Computed values

hydroxylated (-111) face of monoclinic-phase HfO2 with singly coordinated OH at 2.3 nm⁻² and bridging OH at 2.3 nm⁻², band of the O-H stretch of hydrogen-bonded OH bonded to two Hf (the higher in wavenumber of 2 such; one mode per cell) at the reacting site after the step O-H* + Si(nPr)Cl3 → O-Si(nPr)Cl2* + HCl, cell covering 1.3 square nanometres / GGA-PBEsol (remark: not checked against measurements; the product may have lower forms) / surface-normal component of the infrared intensity per cell 52 km/mol